Formula & Symmetry & Case & Theory & Result \\
\hline
PdNiSi2 & No. 11 & P = 6 GPa & r2SCAN+SOC & computed band gap 0.0 eV \\
manganese(II) carbonate (MnCO3) & No. 13 & moments aligned in the same direction & LDA & net moment 1.0 μB per atom \\